Calculated properties

With PET-OMat-S (machine-learned potential), we obtain for Mg2CoZn2In (C2/m, monoclinic) a VRH shear modulus G of 40.10 GPa, an E_VRH of 102.0 GPa, a Poisson's ratio (Voigt–Reuss–Hill average) of 0.272, a longitudinal acoustic velocity (polycrystalline average) of 4.732 km s⁻¹, a shear sound speed (polycrystalline) of 2.649 km s⁻¹ and an elastic Debye temperature θD of 340.7 K.
Calculations on 3C-SiC (F-43m) (-0.5% biaxial strain in the (111) plane) with CAM-B3LYP yield a calculated minimum direct energy gap of 9.128 eV, an elastic strain energy of 1.133 meV/atom and a mean in-plane stress σ∥ (positive = tensile) of -3.285 GPa. In the lab, unstrained SiC (3C, F-43m) shows a smallest direct gap of 6.0 eV (298 K).
With DFT-r2SCAN, we obtain for CaFe2Al3 (P4/mmm, tetragonal) (in the unit cell of CaRu2Al3) a mean density of states in a window of roughly ±0.2 eV centred on EF of 0.511 states/eV per atom, a spin polarization P close to the Fermi level of -31.05 % and a largest atomic spin magnetic moment of 2.418 μB.
Calculations on Hf5Au (P4/mmm, tetragonal) with MACE-MPA-0 (machine-learned potential) yield a V/N of 21.3 Å3/atom.
With DFT-r2SCAN, we obtain for Be2SnSiAs4 (I-4, tetragonal) (under biaxial strain of +1.6% in the (110) plane) an elastic strain energy of 5.590 meV/atom and a mean in-plane stress σ∥ (positive = tensile) of 2.651 GPa.
With DFT-r2SCAN, we obtain for CsLi2Au3Br6 (C2/m, monoclinic) a V/N of 33.4 Å3/atom.
With PET-OMat-S (machine-learned potential), we obtain for Sc2TiMnAu8 (I4/mmm, tetragonal) a formation energy per atom of -0.56 eV per atom.
With PET-OMat-S (machine-learned potential), we obtain for Ti5VNiPd (Pmm2) (+4.5% biaxial strain in the (100) plane) a lowest zone-centre optic mode frequency (negative when imaginary) of 113.9 cm^-1.
Calculations on CaFeO4 (I41/a) with r²SCANh yield a calculated band gap Eg of 2.49 eV.
With vdW-DF3-opt1, we obtain for MgZnK2F6 (Fm-3m, cubic) a V/N of 12.9 Å3/atom.
Calculations on HgInAlTe4 (I-4, tetragonal) with optB88-vdW yield a formation energy per atom of -0.40 eV per atom.
With DFT-PBEsol, we obtain for K2NaSbO4 (I-4) (remark: doubtful) a harmonic mean of the directional hole effective masses of 8.453 m_e.
Calculations on Ga2Al2As3Sb (C2) (-3% biaxial strain in the (001) plane) with HISS yield a calculated minimum direct energy gap of 1.732 eV, an elastic strain energy of 20.28 meV/atom and a mean in-plane stress σ∥ (positive = tensile) of -4.641 GPa.
With DFT-HSE06, we obtain for SrMg2In3Pd2 (Cm, monoclinic) a V/N of 23.1 Å3/atom.
With DFT-r2SCAN, we obtain for LaZn3Si (P4mm, tetragonal) a V/N of 18.8 Å3/atom.
With DFT (LDA), we obtain for CaSn2N2 (R-3m, rhombohedral) (remark: without LO-TO splitting) a highest optical phonon frequency at Γ of 555 cm^-1.